Simulation summary

OH-bearing amorphous Al2O3 in reconstructed form, with OH exchanged for Cl at 5.4 per nm², recoil ejection of AlCl from the surface, kick along the outward normal to the group fragment of 1 Al and 1 Cl as a whole with ligands that it shared with its neighbours, which has 3 Al-O and 1 Cl-Al bonds to the surface and whose Al lies 3.80 Å below the highest atom, 1.11 nm² cell at 0 K, one trajectory after a recoil of 28.84 eV by r2SCAN molecular dynamics (remark: a learned potential made the glass) → rise of the fragment of 1 Al and 1 Cl (at 47.98 fs) 3.57 Å, rise of the fragment of 1 Al and 1 Cl (at 56.17 fs) 4.04 Å, rise of the fragment of 1 Al and 1 Cl (at 64.92 fs) 4.52 Å, rise of the fragment of 1 Al and 1 Cl (at 73.92 fs) 5.00 Å, rise of the fragment of 1 Al and 1 Cl (at 84.36 fs) 5.55 Å, rise of the fragment of 1 Al and 1 Cl (at 94.08 fs) 6.06 Å